Simulation summary

| Formula | System | Functional | Remark | ΔRA relative to the clean boundary [fΩ m²] | Resistance–area product (RA) [fΩ m²] | Electron reflection coefficient R (mean) [%] | Landauer conductance per unit area [×10¹⁵ S/m²] |
|---|---|---|---|---|---|---|---|
| aluminum in the core of the Σ = 19 (116)[1-10] symmetric tilt CSL boundary in bcc molybdenum | Mo-site substitution, solute areal density 1.63 nm⁻² | LAK + Landauer transport | the same calculation in r2SCAN missed its lab check on pure metals' clean boundaries; may not be converged | 0.058 | 0.954 | 53.2 | 0.5572 |